Simulation summary

Task: estimate the r2SCAN meta-GGA result for the (1 1 1) facet of YbRh2 [Fd-3m] (a half-occupied layer of Rh termination above Yb).
Answer: workfunction 2.84 eV

Task: estimate the HSE06 hybrid DFT result for a native Be interstitial in RbBe2P3O10 [C2/c].
Answer: (2+/0) charge transition level above the VBM 3.77 eV, (2+/0) charge transition level below the CBM 3.83 eV, (3-/4-) charge transition level above the VBM 7.58 eV and (3-/4-) charge transition level below the CBM 0.02 eV

Q: What does HSE06 hybrid DFT give for the (110) surface of Ag2Al2TeSe3 [C2] (ending in Te over Al, from the bulk band edges)?
A: The electron affinity χ is 4.00 eV.

Q: What does r2SCAN+U give for a random alloy of LaV0.5Y0.5O3 [Pnma]?
A: The mean absolute spin magnetic moment within V atomic spheres is 1.50 μB.